{"formula": "KCaAt3", "sg": "P63/mmc", "xc": "r2SCAN+D3(BJ)-ATM", "electron effective mass m* [mₑ]": 0.28}